First-principles data

Sn4CuIrLa2 (space group Amm2, #38)
functional: r²SCAN
ρλ product along the least favorable axis: 52.4 ×10⁻¹⁶ Ω m²

PdAsTe4 (space group P2/m, #10)
functional: r2SCAN+rVV10
EFG tensor eigenvalue V_zz for As: 4.31 ×10²¹ V/m²
As-site field-gradient asymmetry parameter: 0.40
As quadrupolar coupling constant C_Q (absolute value): 32.4 MHz
highest zero-field quadrupole resonance frequency of the As nuclei: 16.6 MHz

Sn4Ag4Ba3 (space group Immm, #71)
functional: r²SCAN
cell volume per atom: 30.1 Å^3/atom

Bi2Pd8As (space group P4/mmm, #123)
functional: r²SCAN
cell volume per atom: 17.1 Å^3/atom

EuCs3Sb2O6 (space group P-3m1, #164)
functional: r²SCAN
spin splitting between the valence band edges: 0.09 eV
opposite-spin conduction band edge above the CBM: 2.82 eV

MnC12N4H8Se2Cl2 (space group P-1, #2)
functional: r2SCAN+rVV10 shifted to the HSE06 gap
n(589 nm) at 25° from the a axis: 1.69
refractive index (589 nm, 19° from c): 2.09
n(589 nm) at 18° from the b axis: 2.44

SnZnBaSb2 (space group Cmc2_1, #36)
functional: HSE
calculated band-gap energy: 0.00 eV

Re2RaO6 (space group Cmmm, #65)
functional: r²SCAN
nearest-neighbour bond length d(Re–O): 1.89 Å
nearest-neighbour bond length d(Ra–O): 2.66 Å

tetragonal LaOF (space group P4/nmm)
functional: r²SCAN
B_0: 114 GPa

SnSrRb2O4 (space group I-4, #82)
functional: r²SCAN
hole eff. mass (ab plane): 5.9 m₀
hole effective mass along the c axis: 31 m₀

CaBa8B6N12 (space group Pm-3m, #221)
functional: r²SCAN
EFG tensor eigenvalue V_zz for Ba: -10.1 ×10²¹ V/m²
Ba-site field-gradient asymmetry parameter: 0.00
Ba quadrupolar coupling constant C_Q (absolute value): 57.6 MHz
highest zero-field quadrupole resonance frequency of the Ba nuclei: 28.8 MHz
EFG tensor eigenvalue V_zz for Ca: 0.00 ×10²¹ V/m²

(NH4)2C8O4F4 (space group C2/m)
functional: r2SCAN+rVV10 shifted to the HSE06 gap
refractive index (589 nm, 5° from c): 1.52
RI at 589 nm (almost normal to the bc plane): 1.83
n (E ∥ b, λ = 589 nm): 1.86